Computed values

[HSE06] AgAl3As2Te2 [P-4m2]: calculated band gap = 1.53 eV